First-principles data

1. Rb$_3$PtP$_2$ in C2/c: r²SCAN+rVV10 interband part of Im ε(ω) at a photon energy of 0.5 eV 0.85, interband part of Im ε(ω) at a photon energy of 0.75 eV 0.18, interband part of Im ε(ω) at a photon energy of 1 eV 0.52, interband part of Im ε(ω) at a photon energy of 1.25 eV 1.2, interband part of Im ε(ω) at a photon energy of 1.5 eV 3.6, interband part of Im ε(ω) at a photon energy of 2 eV 4.9
2. Ca$_2$Cu$_3$ZnAl$_4$ in P$\bar{4}$m2: r2SCAN meta-GGA interband part of Im ε(ω) at a photon energy of 3 eV 6.4, interband part of Im ε(ω) at a photon energy of 5 eV 5.0